Calculated properties

* Pt3Te2 in R32: r2SCAN+rVV10 volume 20.9 A^3/atom
* VReFeSi in F-43m, (110) surface, no spin: r2SCAN surface energy 2.97 J/m^2
* HfTiW2C4 in P-3m1, dilute Cu solute: r2SCAN dissolution energy of copper 2.83 eV, enthalpy of solution of Cu at saturation 2.83 eV, Cu impurity relaxation volume Ω_rel -3.9 Å^3, enthalpy of solution at saturation relative to that from the pure element 0.00 eV
* Bi7Li6Te14 in R-3: r2SCAN+rVV10 volume 30.0 A^3/atom